{"formula": "NbWRuC₃", "sg": "Amm2", "xc": "PET-MAD-S 1.6 (machine-learned potential)", "mean atomic volume [Å³ per atom]": 11}
{"formula": "chalcopyrite ZnSiN₂", "case": "at p = 1.5 GPa", "xc": "r2SCAN", "mean atomic volume [Å³ per atom]": 10}
{"formula": "Ba2ZrFeO6", "sg": "Fm-3m", "xc": "BEEF-vdW", "mean atomic volume [Å³ per atom]": 14}
{"formula": "Sc₂ZrTe₄", "sg": "Cmmm", "xc": "HSE12", "mean atomic volume [Å³ per atom]": 28}